First-principles data

- cubic LiNbFeGa intermetallic in F-43m, #216: DFT-r2SCAN total magnetic moment per atom 0.25 μ_B/atom
- Sr2O2(O2) in C2/m: DFT-r2SCAN total magnetic moment per atom 0.00 μ_B/atom
- tetragonal Pb3Cu8O16 (lead copper oxide) in P-4, #81: DFT-r2SCAN total magnetic moment per atom 0.00 μ_B/atom
- rhombohedral ScAl(BO3)2 in R-3, #148: DFT-r2SCAN total magnetic moment per atom 0.00 μ_B/atom
- monoclinic Sr3AlWN5 (strontium aluminum tungsten nitride) in C2/m, #12: DFT-r2SCAN total magnetic moment per atom 0.00 μ_B/atom
- triclinic Mg2HgO3 (magnesium mercury oxide) in P-1, #2: r2SCAN+rVV10 total magnetic moment per atom 0.00 μ_B/atom
- tetragonal CoIrO3 (cobalt iridium oxide) in P-42_1m, #113: r2SCAN+U total magnetic moment per atom 0.00 μ_B/atom
- monoclinic Bi2IrO5 (bismuth iridium oxide) in Pc, #7: r2SCAN+rVV10 total magnetic moment per atom 0.00 μ_B/atom
- tetragonal Sr5Sn2Ge (strontium tin germanide) in I4/mcm, #140: DFT-r2SCAN total magnetic moment per atom 0.11 μ_B/atom
- tetragonal La2PtGe2 (lanthanum platinum germanide) in P4/mbm, #127: DFT-r2SCAN total magnetic moment per atom 0.00 μ_B/atom
- YPtCrO5 in P-1: r2SCAN+U (remark: the magnetic order is undecided) total magnetic moment per atom 0.09 μ_B/atom
- orthorhombic Au4Bi2S (gold bismuth sulfide) in Cmmm, #65: r2SCAN+rVV10 total magnetic moment per atom 0.00 μ_B/atom
- hexagonal NiMoO3 (nickel molybdenum oxide) in P6_322, #182: r2SCAN+U total magnetic moment per atom 0.00 μ_B/atom
- monoclinic YTaF8 (yttrium tantalum fluoride) in P2_1, #4: r2SCAN+rVV10 total magnetic moment per atom 0.00 μ_B/atom
- CuSi2 in P-3: DFT-r2SCAN total magnetic moment per atom 0.00 μ_B/atom
- hexagonal Lu2Mn3Ru intermetallic in P6_3/mmc, #194: DFT-r2SCAN total magnetic moment per atom 0.00 μ_B/atom
- tetragonal SrZrNSF in P4/nmm, #129: DFT-r2SCAN total magnetic moment per atom 0.00 μ_B/atom
- tetragonal Ti6VTc3O20 (titanium vanadium technetium oxide) in I4_1md, #109: r2SCAN+U total magnetic moment per atom 0.00 μ_B/atom
- trigonal CoRu2 intermetallic in P-3m1, #164: DFT-r2SCAN (remark: the magnetic order is undecided) total magnetic moment per atom 0.60 μ_B/atom
- alpha-arsenic telluride in C2/m, #12: r2SCAN+rVV10 total magnetic moment per atom 0.00 μ_B/atom
- orthorhombic SrZnSb3 (strontium zinc antimonide) in Pbcm, #57: DFT-r2SCAN total magnetic moment per atom 0.00 μ_B/atom
- monoclinic Sm2Cu3O6 (samarium copper oxide) in C2/m, #12: r2SCAN+U (remark: 4f moments left out) total magnetic moment per atom 0.00 μ_B/atom
- tetragonal Cu2SiO4 in I4_1/amd, #141: r2SCAN+U total magnetic moment per atom 0.00 μ_B/atom
- BiVO4 in P3121: DFT-r2SCAN total magnetic moment per atom 0.00 μ_B/atom